1. quartz-type germanium dioxide, Mo(i): HSE06 nearest-neighbor Mo-O distance (charge state +6) 1.72 Å, nearest-neighbor Mo-O distance (charge state +5) 1.78 Å, nearest-neighbor Mo-O distance (charge state +4) 1.84 Å, nearest-neighbor Mo-O distance (charge state +3) 1.75 Å, nearest-neighbor Mo-O distance (charge state +1) 1.65 Å, nearest-neighbor Mo-O distance (charge state 0) 1.94 Å
2. LiRh2Ge (space group Fm-3m), r2SCAN structure: LAK + Boltzmann transport with a constant mean free path (remark: the same calculation in r2SCAN missed its lab check) low-field Hall coefficient R0 at T = 295 K 2.99 ×10⁻¹⁰ m³/C
3. gaseous SiF3(OiPr): PBE0-D3(BJ) molecular dipole moment 2.83 D, highest occupied molecular orbital (HOMO) energy -9.16 eV, calculated H-L gap 8.82 eV, zero-point vibrational correction 285.6 kJ mol⁻¹, molar entropy under standard conditions of pressure, 298 K 407 J/(mol K), harmonic frequency of the strongest IR band 1158 cm^-1
4. Te-doped polar orthorhombic ZrO2 (Pca2₁) with Te on 12.5% of cation sites, stress-free, one quasi-random Zr28Te4O64 cell, lowest unconstrained path found for polarization reversal in 32 formula units: r²SCAN+rVV10 (remark: not checked against measurements) polarization switching barrier 54.9 meV per formula unit
5. decomposition CH3NCH2* → CH3NCH* + H* over MnP-structured RhSi (011), Si termination, axes b < a < c: harmonic transition-state theory on RPBE//rev-vdW-DF2 decadic logarithm of the forward rate coefficient in s⁻¹ at 200 °C 5.7, decadic logarithm of the forward rate coefficient in s⁻¹ at 300 °C 6.8, decadic logarithm of the forward rate coefficient in s⁻¹ at 400 °C 7.6, log10 of the backward rate constant in site⁻¹ s⁻¹ at 300 °C and unit coverages 7.1, reactive sticking coefficient at 300 °C (log10) -4.0
6. Si(100)-(2×1), with one NH2 and one H on each dimer, and every NH2 on the same side of the row, band of the rock of NH2 bonded to Si (4 modes per cell) at the reacting site before the step N-H* + HfCl4 → N-HfCl3* + HCl, 1.2 nm² cell: rev-vdW-DF2 intensity-weighted band centre (harmonic) 841 cm^-1
7. wurtzite GaN with Gd on 16.7% of the cation sites, (0001) film at +2% biaxial strain, one quasi-random Ga40Gd8N48 cell, lowest unconstrained path found for polarization reversal in 48 formula units: r²SCAN+rVV10 (remark: not checked against measurements) polarization switching barrier 80.8 meV per formula unit
8. the third transition state in the aqueous cleavage of the Si-N bond of SiF3-NHSi(OH)3 (a cluster model of silicon nitride) by HF2⁻, 3 further explicit waters, etchant at 1 mol/L, associative path; at this point: Si-O forms: ωB97M-V/SMD//B3LYP-D4 Si–N(leaving group) Wiberg bond index 0.48, IAO charge on the central Si atom 2.05 e, IAO partial charge of the leaving nitrogen atom -0.98 e, WBI of the forming Si–O bond 0.04